First-principles data

With PET-OMAD-S (machine-learned potential), we obtain for AuIn2 (space group Fm-3m) (+1.6% uniaxial strain along [111]) (remark: without LO-TO splitting) a highest phonon wavenumber at q = 0 (without LO–TO splitting) of 118 cm^-1.

Calculations on BaZnO2 (space group P3121) (-3% uniaxial strain along [1-100]) with rigid-ion Morse (force field) (remark: without LO-TO splitting) yield a highest phonon wavenumber at q = 0 (without LO–TO splitting) of 737 cm^-1.